First-principles data

* manganese germanide (Mn5Ge) (Cmmm), (100) facet, 5.6 Å film: hybrid DFT (HSE06) magnetic moment per atom 3.12 μB per atom
* strontium yttrium telluride (Sr4YTe5) (I4/m), (110) facet, 7.2 Å film: PET-OMAD-S (machine-learned potential) surface energy σ 0.46 J/m^2
* Fe4As3PSe4 (P1): DFT (r2SCAN) cell volume per atom 15.4 Å^3/atom
* spinel Mg2O4V: BEEF-vdW magnetic moment per atom 0.14 μB per atom
* Hf2Se2Te4Zr (P3m1): N12 mean density of states in a window of roughly ±0.4 eV centred on E_F 0.251 states/eV per atom
* zirconium titanium platinum silicide (Zr2TiPtSi4) (Pm), neutral platinum vacancy (VPt), 32-atom cell, from the pure elements: DFT (r2SCAN) defect formation energy 1.94 eV
* MgCu2SiS2Se2 (Fmm2), (110) surface, 13.8 Å film: DFT (PBEsol) surface energy σ 0.66 J/m^2
* Ti2SbS (R3m): DFT (PBEsol) mean density of states in a window of roughly ±0.4 eV centred on E_F 0.672 states/eV per atom
* wurtzite magnesium selenide, cobalt-on-magnesium substitution (CoMg), 1 in 24: DD-r²SCANH theoretical largest gap near E_F 4.520 eV, theoretical HOMO-LUMO gap 4.520 eV, total magnetization of the cell 3 μ_B, largest local magnetic moment (spin contribution) 2.673 μ_B; vs measured: undoped MgSe (zincblende, F-43m): band gap = 4.0 eV
* Cu5In intermetallic (P-62m), (10-10) facet, 15.9 Å film: r²SCAN+D3(BJ)-ATM mean density of states in a window of roughly ±0.2 eV centred on E_F 0.319 states/eV per atom
* AgBSe2 (I-42d): hybrid DFT (HSE06) enthalpy of formation -0.16 eV atom⁻¹
* GeMn6N2Zn (P4/mmm), neutral antisite zinc on the germanium sublattice (ZnGe), 40-atom cell: DFT (r2SCAN) mean density of states in a window of roughly ±0.4 eV centred on E_F 0.493 states/eV per atom, electron spin polarization in an energy window around E_F -52.53 %, total magnetization of the cell 82.22 μ_B, largest local magnetic moment (spin contribution) 3.285 μ_B
* Sn2PtSe6 (P-31m): r²SCAN+rVV10 reciprocal of the direction-averaged inverse hole effective mass 0.377 mₑ
* Se3TeW2, sulfur-on-selenium substitution (SSe) (site 1 of 3) in a sheet, 8.33% S: mBEEF (remark: doubtful) CBM depth below vacuum 5.33 eV
* lanthanum aluminum gallium oxide (La4AlGa3O12) (P-1): DFT (PBEsol) CBM effective mass 0.57 mₑ
* Cd3HgTe4 (Pmm2): DFT (PBEsol) theoretical largest gap near E_F 0.249 eV, theoretical HOMO-LUMO gap 0.249 eV; vs measured: Cd0.75Hg0.25Te (alloy, F-43m): optical gap = 1.03 eV (film, electrodeposited, annealed at 300 C, optical absorption)
* MnPt2Cu6 intermetallic (C2/m), (100) facet, 10.5 Å film: DFT (r2SCAN) (remark: not the ground state) magnetic moment per atom 0.49 μB per atom
* tantalum molybdenum arsenide (TaMoAs4) (Cm), niobium-on-tantalum substitution (NbTa), 1 in 6: BEEF-vdW substitution energy -0.30 eV
* Nb6Zn7 intermetallic (R-3m), tungsten-on-niobium substitution (WNb) (15-fold site), 1 in 24: hybrid DFT (HSE06) mean density of states in a window of roughly ±0.4 eV centred on E_F 0.416 states/eV per atom
* Cd7Se2Te5 (R3m): DFT (r2SCAN) lattice parameter along the a axis 4.554 Å, c 78.00 Å
* Mg6SnO8 (Fm-3m): SevenNet-0 (machine-learned potential) isotropic shear modulus μ (Hill approximation) 66.80 GPa, E_Hill 170.6 GPa, C11 186.4 GPa, C12 98.17 GPa, C44 88.19 GPa, Voigt-Reuss-Hill Poisson ratio ν_VRH 0.277
* 2H-tantalum disulfide (P6_3/mmc), antimony-on-sulfur substitution (SbS), 1 in 16: rVV10 substitution energy 2.50 eV
* potassium iron oxide (K3FeO2) (P4_12_12): GW (G0W0 from r²SCAN) theoretical largest gap near E_F 2.630 eV, theoretical HOMO-LUMO gap 2.630 eV
* BaPdGe2 (R-3m): DFT (PBEsol) min. optical phonon freq. at Γ (imag. as negative) 89.49 cm-1